DFT results

a (110)-oriented monoclinic SrAg3Ga2 surface in C2/m (8.2 Å thick) was studied in HSEsol (remark: doubtful: it includes the strain energy of another functional's geometry), where its surface energy σ equals 0.95 J/m^2. Experiment gives Ni2Si (Pnma) a work function of 4.94 eV. The (10-10) face of hexagonal dinickel silicide (Ni2Si) in P-62m (22.1 Å thick) was studied in r2SCAN, where its vacuum work function equals 4.99 eV. Al substituting for Ni (site 2 of 3) in Y2Ni4ZnGe3 in C222 (1 in 12) was studied in r2SCAN, where its lattice parameter a equals 5.719 Å, its lattice constant b equals 5.676 Å, its cell length c equals 9.790 Å, its average bond length at the dopant site (4 nearest neighbors) equals 2.523 Å and its relative variation of the volume per atom equals 1.159 %. Neutral V_Al (site 3 of 4) in tetragonal GaAl7P8 in P-42m (64-site supercell) was studied in PBEsol, where its total spin magnetic moment of the cell equals 2.985 μB and its maximum atom-resolved spin moment equals 0.311 μB.